First-principles data

crystal	space group	case	functional	remark	result
SnPt5Mg	P4/mmm	neutral magnesium-on-platinum antisite (Mg_Pt) (12-fold site), 28 atoms/cell	r²SCAN	-	DOS within ~0.4 eV of EF 0.443 states/eV per atom
Al3CuCo3	R3m	-	GGA-PBEsol	doubtful	unit-cell parameter a 2.654 Å; length of lattice vector c 42.29 Å